Q: What does r2SCAN meta-GGA give for Y₆C₂NO₃ (space group C2/m, #12) (at 2 GPa)?
A: The electronic DOS in a window of about ±0.4 eV centered on the Fermi energy is 0.133 states/eV per atom.

Task: estimate the DFT (PBEsol) result for CrMn₂Mo₆W₃ (space group Imm2, #44).
Answer: electronic DOS in a window of about ±0.4 eV centered on the Fermi energy 0.910 states/eV per atom, maximum phonon frequency at Γ (simulation cell) 276.7 1/cm and mixing energy relative to WMo₂Cr and WMo₂Mn in the F4̄3m structure -2.518 meV per atom

Task: estimate the DFT (PBEsol) result for ReCrNb₁₀ (space group I4/mmm, #139).
Answer: electronic DOS in a window of about ±0.4 eV centered on the Fermi energy 1.075 states/eV per atom

Q: What does r2SCAN+rVV10 give for CoGe2 (space group Cmce) (+3.6% shear strain between [001] and [100])?
A: The electronic DOS in a window of about ±0.4 eV centered on the Fermi energy is 0.388 states/eV per atom, the elastic strain energy is 4.238 meV per atom and the shearing stress (τ) is 2.706 GPa.

Q: What does WC give for TiZr (space group P6̄m2, #187) (3 + 3 superlattice)?
A: The electronic DOS in a window of about ±0.4 eV centered on the Fermi energy is 1.316 states/eV per atom.

Task: estimate the vdW-DF result for Ir₃Ti₂Ca (space group P4/mmm, #123).
Answer: electronic DOS in a window of about ±0.4 eV centered on the Fermi energy 0.631 states/eV per atom

Q: What does DFT-LDA give for MnIr3 (space group P4/mmm) (+0.75% biaxial strain in the (110) plane) (remark: not the ground state)?
A: The electronic DOS in a window of about ±0.4 eV centered on the Fermi energy is 1.059 states/eV per atom and the maximum spin magnetic moment on a single atom is 1.942 μB.

Task: estimate the r2SCAN meta-GGA result for anti-NiAs-type NbN.
Answer: electronic DOS in a window of about ±0.4 eV centered on the Fermi energy 0.196 states/eV per atom

Q: What does DFT (PBEsol) give for AlCu₂Pt (space group P4/mmm, #123)?
A: The electronic DOS in a window of about ±0.4 eV centered on the Fermi energy is 0.356 states/eV per atom.

Task: estimate the r2SCAN+SOC result for VZrTa₄N₆ (space group P6̄, #174).
Answer: electronic DOS in a window of about ±0.4 eV centered on the Fermi energy 0.162 states/eV per atom

Q: What does WC give for InAu (space group P4/nmm, #129)?
A: The electronic DOS in a window of about ±0.4 eV centered on the Fermi energy is 0.296 states/eV per atom.

Task: estimate the DFT-LDA result for Mo₂CrV₂ (space group I4mm, #107).
Answer: electronic DOS in a window of about ±0.4 eV centered on the Fermi energy 0.703 states/eV per atom